Q: What does HSE06+D3(BJ) give for Na$_2$PtI$_4$Br$_2$ [P$\bar{1}$]?
A: The hole eff. mass (directional harmonic avg.) is 0.557 m0, the Voigt–Reuss–Hill shear modulus is 8.82 GPa, the Hill Young's modulus E$_H$ is 22.77 GPa, the max. Γ phonon freq. (computed cell) is 228.8 cm-1, the mixing energy relative to Na$_2$PtI$_6$ and Na$_2$PtBr$_6$ in the R$\bar{3}$ structure is 7.776 meV/atom and the Poisson's ratio (Hill) is 0.290.

Task: estimate the r2SCAN meta-GGA result for Li$_2$Bi$_2$O$_2$SSe [P4mm] (remark: doubtful).
Answer: hole eff. mass (directional harmonic avg.) 0.789 m0

Q: What does r2SCAN meta-GGA give for Hg$_3$Cd$_5$S$_5$Se$_3$ [P3m1] (remark: doubtful: the gap is so narrow that the bands may be inverted)?
A: The hole eff. mass (directional harmonic avg.) is 0.156 m0.

Q: What does AK13 give for CsLiO [P4/nmm] (remark: doubtful)?
A: The hole eff. mass (directional harmonic avg.) is 2.942 m0.

Q: What does r2SCAN meta-GGA give for Mg$_3$ZnO$_4$ [R$\bar{3}$m]?
A: The hole eff. mass (directional harmonic avg.) is 1.162 m0.

Q: What does r2SCAN meta-GGA give for CaTlInCl$_4$ [Cm]?
A: The hole eff. mass (directional harmonic avg.) is 2.302 m0 and the max. Γ phonon freq. (computed cell) is 243.6 cm-1.

Q: What does r2SCAN meta-GGA give for CaInAlSe4 [I-4] (remark: doubtful)?
A: The hole eff. mass (directional harmonic avg.) is 1.297 m0.

Q: What does DFT-LDA give for BaSr3Mg2Sb2As2 [Cm]?
A: The hole eff. mass (directional harmonic avg.) is 0.367 m0.

Q: What does r2SCAN meta-GGA give for KNaLi$_2$Be$_4$Sb$_3$P [Cm] (remark: doubtful)?
A: The hole eff. mass (directional harmonic avg.) is 0.303 m0.

Task: estimate the MS2 result for lithium thioindate (LiInS$_2$) [I4$_1$/amd] (remark: doubtful).
Answer: hole eff. mass (directional harmonic avg.) 0.690 m0

Q: What does DFT (PBEsol) give for CsScTe$_2$ [C2/c]?
A: The hole eff. mass (directional harmonic avg.) is 0.986 m0, the Voigt–Reuss–Hill shear modulus is 4.99 GPa, the Hill Young's modulus E$_H$ is 12.94 GPa, the max. Γ phonon freq. (computed cell) is 310.5 cm-1, the Poisson's ratio (Hill) is 0.297 and the longitudinal sound speed in the polycrystalline material is 2.037 km s⁻¹.

Task: estimate the rVV10 result for In$_4$O$_4$I$_3$Br [Cm].
Answer: hole eff. mass (directional harmonic avg.) 0.668 m0

Task: estimate the BEEF-vdW result for ZnIn$_3$PTe$_2$Se$_2$ [P1].
Answer: hole eff. mass (directional harmonic avg.) 0.183 m0 and mixing energy relative to ZnIn$_3$PTe$_4$ and ZnIn$_3$PSe$_4$ in the P1 structure 6.037 meV/atom

Q: What does r2SCAN+rVV10 give for Cd$_2$PbO$_4$ [C2/m] (remark: doubtful)?
A: The hole eff. mass (directional harmonic avg.) is 1.546 m0.

Task: estimate the TASK result for Cd$_3$ZnTe$_3$S [Pmm2].
Answer: hole eff. mass (directional harmonic avg.) 0.502 m0

Task: estimate the rMS-RPBEl result for BaTiAs$_2$O$_8$ [P$\bar{3}$] (remark: doubtful).
Answer: hole eff. mass (directional harmonic avg.) 1.962 m0

Q: What does r2SCAN+SOC give for CdHg3F8 [Pm]?
A: The hole eff. mass (directional harmonic avg.) is 4.239 m0 and the mixing energy relative to HgF$_2$ and CdF$_2$ in the Pnma structure is 1.364 meV/atom.

Q: What does HLE16 give for Fr$_2$ZnCdI$_6$ [P$\bar{3}$m1]?
A: The hole eff. mass (directional harmonic avg.) is 1.686 m0.

Task: estimate the r2SCAN meta-GGA result for MgHgS$_2$ [R3m].
Answer: hole eff. mass (directional harmonic avg.) 0.352 m0

Q: What does r2SCAN meta-GGA give for Tl4InBr3I2 [C2/m] (remark: doubtful)?
A: The hole eff. mass (directional harmonic avg.) is 0.734 m0.

Q: What does r2SCAN meta-GGA give for Lu$_2$Zr$_2$Se$_7$ [Fd$\bar{3}$m] (remark: doubtful)?
A: The hole eff. mass (directional harmonic avg.) is 0.394 m0.

Q: What does DFT (PBEsol) give for Cu$_2$ZnCl$_4$ [I$\bar{4}$2m]?
A: The hole eff. mass (directional harmonic avg.) is 1.496 m0, the Voigt–Reuss–Hill shear modulus is 10.48 GPa, the Hill Young's modulus E$_H$ is 27.49 GPa, the elastic modulus C$_{11}$ is 31.21 GPa and the elastic modulus C$_{12}$ is 18.47 GPa.

Task: estimate the DFT-LDA result for Ba$_2$MgO$_2$Cl$_2$ [C2/m].
Answer: hole eff. mass (directional harmonic avg.) 2.109 m0

Q: What does DFT (PBEsol) give for CsLi$_2$Sb [R$\bar{3}$m]?
A: The hole eff. mass (directional harmonic avg.) is 0.308 m0, the Voigt–Reuss–Hill shear modulus is 12.16 GPa, the Hill Young's modulus E$_H$ is 29.50 GPa, the elastic modulus C$_{11}$ is 56.04 GPa and the elastic modulus C$_{12}$ is 8.54 GPa.

Q: What does MS-PBEl give for NaIrSSe [R3m]?
A: The hole eff. mass (directional harmonic avg.) is 0.896 m0.

Task: estimate the DFT (PBEsol) result for SrSnWO6 [P312] (remark: doubtful).
Answer: hole eff. mass (directional harmonic avg.) 6.030 m0

Task: estimate the r2SCAN+rVV10 result for Ni$_4$SnSiO$_8$ [F$\bar{4}$3m].
Answer: hole eff. mass (directional harmonic avg.) 1.755 m0, maximum site-projected spin moment 1.668 μ_B and mixing energy relative to Ni$_2$SiO$_4$ and Ni$_2$SnO$_4$ in the Fd$\bar{3}$m structure 22.08 meV/atom

Task: estimate the r2SCAN meta-GGA result for Rb2Mg3SiAs4 [C222].
Answer: hole eff. mass (directional harmonic avg.) 1.003 m0

Task: estimate the rev-vdW-DF2 result for RbCsAg$_4$P$_2$ [I$\bar{4}$m2].
Answer: hole eff. mass (directional harmonic avg.) 0.385 m0

Task: estimate the r2SCAN meta-GGA result for MgZn$_4$Se$_3$Te$_2$ [Cm].
Answer: hole eff. mass (directional harmonic avg.) 0.311 m0

Task: estimate the DFT (PBEsol) result for ScAgSeTe [R$\bar{3}$m].
Answer: hole eff. mass (directional harmonic avg.) 0.681 m0

Q: What does r2SCAN meta-GGA give for VPtO4 [I41md] (remark: not the ground state; doubtful)?
A: The hole eff. mass (directional harmonic avg.) is 1.321 m0.